PtCaSr (space group Pnma) by r²SCAN → resistivity × MFP, worst axis 42.8 ×10⁻¹⁶ Ω m²
AlCr3Ta2 (space group R-3m) by r²SCAN → resistivity × MFP, worst axis 15.1 ×10⁻¹⁶ Ω m²
Au4Sb (space group Imma) by r²SCAN → resistivity × MFP, worst axis 25.5 ×10⁻¹⁶ Ω m²
VAlEu3S7 (space group P63) by r²SCAN → resistivity × MFP, worst axis 127 ×10⁻¹⁶ Ω m², degree of spin polarization of the current 100 %
Ga8Zn2Ag (space group P-1) by r²SCAN → resistivity × MFP, worst axis 13.5 ×10⁻¹⁶ Ω m²
Mo2Ca2Si2C (space group C2/m) by r²SCAN → resistivity × MFP, worst axis 37.9 ×10⁻¹⁶ Ω m²
GaIr4Sc3 (space group Pmmm) by r²SCAN → resistivity × MFP, worst axis 128 ×10⁻¹⁶ Ω m²
Sn2PtPd3Gd2 (space group P3m1) by r²SCAN → resistivity × MFP, worst axis 23.3 ×10⁻¹⁶ Ω m², degree of spin polarization of the current -15 %
La2Ge9 (space group Pmmn) by r²SCAN → resistivity × MFP, worst axis 102 ×10⁻¹⁶ Ω m²
YAu3In (space group Pmmn) by r²SCAN → resistivity × MFP, worst axis 19.1 ×10⁻¹⁶ Ω m²
GaPd5La2 (space group I4mm) by r²SCAN → resistivity × MFP, worst axis 43.2 ×10⁻¹⁶ Ω m²
BiSn3Au4 (space group Cmmm) by r²SCAN → resistivity × MFP, worst axis 9.01 ×10⁻¹⁶ Ω m²
Al3AgSc2 (space group P-6m2) by r²SCAN → resistivity × MFP, worst axis 15.2 ×10⁻¹⁶ Ω m²
Ga2Ag4Sr (space group P42/mnm) by r²SCAN → resistivity × MFP, worst axis 16.7 ×10⁻¹⁶ Ω m²
LaPd2Sb (space group R-3m) by r²SCAN → resistivity × MFP, worst axis 29.8 ×10⁻¹⁶ Ω m²
YLaGe2 (space group Pmc21) by r²SCAN → resistivity × MFP, worst axis 42.0 ×10⁻¹⁶ Ω m², degree of spin polarization of the current 12 %
Zn4Ag4Ca3 (space group C2/m) by r²SCAN → resistivity × MFP, worst axis 18.2 ×10⁻¹⁶ Ω m²
Al2Cu3La (space group Cmcm) by r²SCAN → resistivity × MFP, worst axis 20.6 ×10⁻¹⁶ Ω m²
MgNiGe2 (space group P4/nmm) by r²SCAN → resistivity × MFP, worst axis 48.0 ×10⁻¹⁶ Ω m²
CrW3V2 (space group Cmmm) by r²SCAN → resistivity × MFP, worst axis 10.1 ×10⁻¹⁶ Ω m²
FeAl6Ge2 (space group P-62m) by r²SCAN → resistivity × MFP, worst axis 39.1 ×10⁻¹⁶ Ω m²
IrMoTa2 (space group P4/mmm) by r²SCAN → resistivity × MFP, worst axis 12.4 ×10⁻¹⁶ Ω m²
NbPd5Al (space group P4/mmm) by r²SCAN → resistivity × MFP, worst axis 128 ×10⁻¹⁶ Ω m², degree of spin polarization of the current 16 %
Gd10Si8O3 (space group P6/mmm) by r²SCAN → resistivity × MFP, worst axis 60.4 ×10⁻¹⁶ Ω m², degree of spin polarization of the current 9 %